Simulation summary

Ba2NiPtN (space group P4/mmm) was studied in r²SCAN, where its bulk modulus B equals 71 GPa. Within r²SCAN, YNi6P4 (space group P-6m2) is found to have a bulk modulus B of 181 GPa. Within r²SCAN, Sr4Rh2ZrO9 (space group P321) is found to have a bulk modulus B of 111 GPa. NiMn2S4 (space group Fd-3m) was studied in r²SCAN, where its bulk modulus B equals 77 GPa.